DFT results

formula; symmetry; functional; remark; E_form [eV atom⁻¹]; experimental value
Hg3Ga3SbAs2Te3; No. 8; MACE-MPA-0 (machine-learned potential); -; -0.17; -
RbBaSbCl6; P312; MS-B86bl; -; -1.66; -
CuHg2AlSe3S; No. 8; DFT (PBEsol); -; -0.42; -
NiCu3; Pm-3m; hybrid DFT (HSE06); -; 0.07; -
CdSe (cadmium(II) selenide); No. 154; vdW-DF3-opt1; -; -0.49; CdSe (P63mc): formation enthalpy -136.4 kJ/mol
TiZnRhGa; No. 119; DFT (r2SCAN); -; -0.57; -
Hg3Cu; No. 139; r2SCAN+SOC; -; 0.22; -
Hf3S5Te; No. 156; rVV10; -; -1.53; -
HgPdAu6; No. 139; DFT (r2SCAN); -; -0.05; -
CdBe3SeTe3; Amm2; DFT (r2SCAN); -; -0.53; -
YPt2Zn; No. 139; hybrid DFT (HSE06); doubtful: it includes the strain energy of another functional's geometry; -1.01; -
YScAu2O6; No. 10; vdW-DF-C09; doubtful: it includes the strain energy of another functional's geometry; -1.94; -